DFT results

Formula; Symmetry; Theory; Net moment [μB per atom]
Al2InP3; Cc; HSE06+D3; 0.00